Simulation summary

Calculations on NaBaMn4As4 (space group P4/mmm) with DFT-r2SCAN yield an enthalpy of formation of -0.77 eV atom⁻¹.
With a hydrogen-like model (on r²SCAN+rVV10's band mass), we obtain for interstitial fluorine (F_i) in monoclinic germanium monophosphide (remark: a hydrogen-like estimate) an E_A − E_V of 0.03 eV and a depth ΔE of the deepest defect level from the closer of E_c and E_v of 0.03 eV.
With DFT-r2SCAN, we obtain for tetragonal PrIn2Sn (space group P4/mmm, #123) a shear modulus of 25 GPa and a Young's modulus of 65 GPa.
Calculations on CaTi4Rh5 (space group P4/mmm) with DFT-r2SCAN yield a volume of 15.9 Å^3/atom.
With r²SCAN+rVV10, against HSE06's band edges, we obtain for arsenic-site germanium (Ge_As) in triclinic As16S17 (space group P1, #1) a depth ΔE of the deepest defect level from the closer of E_c and E_v of 0.84 eV, a donor transition level below the conduction band minimum of 1.69 eV, an E_A − E_V of 0.84 eV, a defect capture barrier E_b (classical) of 0.68 eV and a photon energy at the acceptor emission maximum of 1.20 eV.
Calculations on hexagonal CaPd6As4 (space group P-6m2, #187) with DFT-r2SCAN yield a volume of 16.9 Å^3/atom.
Calculations on the (001) surface of Fe2CoAl4 (space group C2/m) with DFT-r2SCAN (remark: on (001), nearest to Al and Fe) yield a DFT-r2SCAN reaction barrier for NH3 dissociation from the adsorbed molecular precursor of 0.74 eV, an energy of the NH3 dissociation transition state with the r2SCAN functional of -0.384 eV and an E_ads(dissociated NH3, adjacent fragments, r2SCAN) of -1.53 eV.
With DFT-r2SCAN, we obtain for Ca3Hg (space group Pnma) a volume of 35.1 Å^3/atom.